First-principles data

rock-salt SrSe in Fm-3m, (110) surface, ending in SrSe over SrSe; r2SCAN+rVV10; calculated electronic band gap of the surface: 2.07 eV